Relaxed structures from a DFT study of O3 adsorbed on bare GaP(110)

They can include metastable forms and reference structures, such as a clean host or a free molecule. Learned potentials proposed many of the starting structures, and made any amorphous part.

A slab (Ga30O3P30), relaxed in r2SCAN+rVV10 with the first 24 atoms held:
63
Lattice="11.5331 0 0 0 10.8735 0 0 0 25" pbc="T T F"
P 1.923 1.507 5
P 5.767 1.509 5
P 9.61 1.507 5
P 1.922 6.945 5.001
P 5.767 6.945 5
P 9.611 6.945 5.001
Ga 0 0.376 5.609
Ga 3.845 0.375 5.609
Ga 7.688 0.375 5.609
Ga 0 5.812 5.609
Ga 3.845 5.813 5.609
Ga 7.689 5.813 5.609
Ga 1.923 2.694 7.054
Ga 5.767 2.695 7.055
Ga 9.611 2.694 7.054
P 0 4.058 7.123
P 3.844 4.06 7.124
P 7.689 4.06 7.124
Ga 1.922 8.131 7.055
Ga 5.767 8.131 7.055
Ga 9.611 8.131 7.055
P 0 9.496 7.125
P 3.844 9.496 7.125
P 7.689 9.496 7.125
Ga 0.009 0.032 9.042
Ga 7.663 0.054 9.022
P 5.759 6.752 8.986
P 9.628 6.762 9.004
Ga 3.832 0.015 9.062
P 1.917 1.421 9.069
P 5.744 1.415 9.067
P 9.609 1.408 9.053
Ga 0.033 5.413 9.062
Ga 3.841 5.38 9.079
Ga 7.688 5.407 9.052
P 1.941 6.799 9.061
Ga 9.583 8.255 10.798
Ga 5.768 8.13 10.861
P 7.649 9.514 10.861
P 3.883 4.025 11.048
P 7.673 4.053 11
P 11.518 4.109 11.044
Ga 1.917 8.151 11.019
P 0.01 9.53 10.952
P 3.853 9.489 10.97
Ga 1.926 2.681 11.123
Ga 9.614 2.672 11.087
Ga 5.818 2.566 11.186
Ga 0.009 0.349 12.573
Ga 3.965 0.299 12.59
Ga 7.534 5.745 12.564
Ga 3.681 5.768 12.569
Ga 0.043 5.886 12.57
P 9.466 7.015 12.831
Ga 7.96 10.801 12.8
P 5.632 7 12.985
P 1.996 1.431 13.129
P 9.66 1.532 13.113
P 5.954 1.285 13.181
P 1.886 7.066 13.179
O 9.306 9.572 13.589
O 5.615 8.098 14.018
O 9.103 8.122 13.986

A slab (Ga30O3P30), relaxed in r2SCAN+rVV10 with the first 24 atoms held:
63
Lattice="11.5331 0 0 0 10.8735 0 0 0 25" pbc="T T F"
P 1.923 1.507 5
P 5.767 1.509 5
P 9.61 1.507 5
P 1.922 6.945 5.001
P 5.767 6.945 5
P 9.611 6.945 5.001
Ga 0 0.376 5.609
Ga 3.845 0.375 5.609
Ga 7.688 0.375 5.609
Ga 0 5.812 5.609
Ga 3.845 5.813 5.609
Ga 7.689 5.813 5.609
Ga 1.923 2.694 7.054
Ga 5.767 2.695 7.055
Ga 9.611 2.694 7.054
P 0 4.058 7.123
P 3.844 4.06 7.124
P 7.689 4.06 7.124
Ga 1.922 8.131 7.055
Ga 5.767 8.131 7.055
Ga 9.611 8.131 7.055
P 0 9.496 7.125
P 3.844 9.496 7.125
P 7.689 9.496 7.125
P 1.922 1.352 9.027
Ga 3.86 5.444 9.03
Ga 11.518 5.443 9.029
P 1.922 6.798 9.006
P 5.768 6.832 9.048
P 9.61 6.832 9.048
Ga 7.689 0.006 9.057
P 5.758 1.386 9.068
P 9.62 1.386 9.068
Ga 7.689 5.449 9.056
Ga 0.003 10.851 9.068
Ga 3.842 10.851 9.068
Ga 1.922 2.727 10.943
P 0.023 4.103 10.934
P 3.821 4.103 10.935
Ga 5.752 2.745 11.044
Ga 9.625 2.746 11.044
P 7.689 4.101 11.001
Ga 1.922 8.042 11.005
P 0.026 9.466 11.026
P 3.819 9.465 11.026
P 7.689 9.49 10.976
Ga 5.764 8.12 11.062
Ga 9.614 8.12 11.062
O 1.922 6.658 12.332
Ga 3.873 0.401 12.493
Ga 7.689 0.383 12.473
Ga 11.504 0.401 12.493
Ga 0.188 5.724 12.631
Ga 3.657 5.724 12.632
Ga 7.689 5.849 12.567
P 1.922 1.551 13.024
P 5.778 1.536 13.096
P 9.6 1.536 13.096
P 5.661 6.957 13.096
P 9.718 6.957 13.096
O 0.663 4.67 14.138
O 3.18 4.673 14.14
P 1.921 3.99 14.708

A slab (Ga30O3P30), relaxed in r2SCAN+rVV10 with the first 24 atoms held:
63
Lattice="11.5331 0 0 0 10.8735 0 0 0 25" pbc="T T F"
P 1.923 1.507 5
P 5.767 1.509 5
P 9.61 1.507 5
P 1.922 6.945 5.001
P 5.767 6.945 5
P 9.611 6.945 5.001
Ga 0 0.376 5.609
Ga 3.845 0.375 5.609
Ga 7.688 0.375 5.609
Ga 0 5.812 5.609
Ga 3.845 5.813 5.609
Ga 7.689 5.813 5.609
Ga 1.923 2.694 7.054
Ga 5.767 2.695 7.055
Ga 9.611 2.694 7.054
P 0 4.058 7.123
P 3.844 4.06 7.124
P 7.689 4.06 7.124
Ga 1.922 8.131 7.055
Ga 5.767 8.131 7.055
Ga 9.611 8.131 7.055
P 0 9.496 7.125
P 3.844 9.496 7.125
P 7.689 9.496 7.125
P 1.922 1.379 9.043
P 5.765 1.361 9.042
P 9.615 1.382 9.05
Ga 0.001 5.426 9.047
Ga 3.833 5.456 9.039
Ga 7.697 5.453 9.04
P 1.91 6.822 9.042
P 5.765 6.822 9.049
P 9.625 6.814 9.035
Ga 7.704 10.87 9.045
Ga 0.003 10.869 9.054
Ga 3.83 10.861 9.068
Ga 5.745 2.808 10.91
P 7.709 9.455 10.938
Ga 1.912 2.665 11.045
Ga 9.61 2.689 11.046
P 0 4.053 10.97
P 3.802 4.088 10.965
P 7.703 4.085 10.967
Ga 1.92 8.119 11.042
Ga 9.634 8.107 11.03
P 0.005 9.498 10.981
P 3.837 9.488 10.981
Ga 5.757 8.123 11.052
Ga 7.825 0.305 12.461
Ga 0.015 0.381 12.508
Ga 0.001 5.804 12.495
Ga 3.841 5.822 12.51
Ga 7.685 5.825 12.505
Ga 3.737 0.182 12.708
P 5.785 1.378 12.811
P 1.897 1.537 13.107
P 9.638 1.518 13.122
P 1.913 6.95 13.106
P 9.617 6.947 13.098
P 5.765 6.953 13.112
O 5.746 2.082 14.173
O 4.153 10.557 14.602
O 5.341 10.872 14.95

A slab (Ga30O3P30), relaxed in r2SCAN+rVV10 with the first 24 atoms held:
63
Lattice="11.5331 0 0 0 10.8735 0 0 0 25" pbc="T T F"
P 1.923 1.507 5
P 5.767 1.509 5
P 9.61 1.507 5
P 1.922 6.945 5.001
P 5.767 6.945 5
P 9.611 6.945 5.001
Ga 0 0.376 5.609
Ga 3.845 0.375 5.609
Ga 7.688 0.375 5.609
Ga 0 5.812 5.609
Ga 3.845 5.813 5.609
Ga 7.689 5.813 5.609
Ga 1.923 2.694 7.054
Ga 5.767 2.695 7.055
Ga 9.611 2.694 7.054
P 0 4.058 7.123
P 3.844 4.06 7.124
P 7.689 4.06 7.124
Ga 1.922 8.131 7.055
Ga 5.767 8.131 7.055
Ga 9.611 8.131 7.055
P 0 9.496 7.125
P 3.844 9.496 7.125
P 7.689 9.496 7.125
Ga 3.851 0.008 9.049
P 1.926 1.387 9.045
P 5.773 1.382 9.044
P 9.608 1.381 9.046
Ga 3.862 5.434 9.044
Ga 11.515 5.439 9.034
P 1.921 6.792 9.028
P 5.772 6.818 9.049
Ga 0.001 0.009 9.053
Ga 7.687 5.428 9.055
P 9.604 6.822 9.052
Ga 7.687 10.869 9.055
P 0.003 4.045 10.939
Ga 1.923 8.199 10.919
Ga 9.602 2.678 11.048
P 3.858 4.043 10.956
P 7.679 4.046 10.977
Ga 5.749 8.142 11.032
Ga 9.605 8.146 11.036
P 3.848 9.527 10.96
P 7.68 9.502 10.989
P 11.522 9.519 10.992
Ga 5.765 2.639 11.07
Ga 1.934 2.668 11.06
Ga 0.023 0.392 12.542
Ga 7.67 0.383 12.527
Ga 3.995 5.739 12.512
Ga 7.698 5.798 12.491
Ga 11.39 5.764 12.458
Ga 3.805 0.183 12.746
P 1.937 6.825 12.913
P 1.925 1.536 13.091
P 5.741 1.479 13.114
P 9.606 1.51 13.104
P 5.81 6.975 13.123
P 9.585 6.978 13.126
O 1.809 7.619 14.23
O 3.678 9.784 14.286
O 2.471 9.5 14.595
